{"compound": "BaHfSe3", "space_group": "Pnma", "method": "r²SCAN+rVV10", "magnetic moment [μB per atom]": 0.0}